Simulation summary

Compound; System; Functional; Remark; Energy relative to the wurtzite phase [meV per formula unit]
B1-phase GaN with Sc occupying 16.7% of cation sites; stress-free, one quasi-random Ga40Sc8N48 cell; r2SCAN meta-GGA; the same calculation in r2SCAN+rVV10 missed its lab check; 666.8